First-principles data

According to r²SCAN, Sc2AuZn (No. 123) has a formation energy of -0.7 eV per atom. At the PBEsol level, SmGa2 (No. 191) shows a shear modulus of 61 GPa and a Young's modulus of 147 GPa.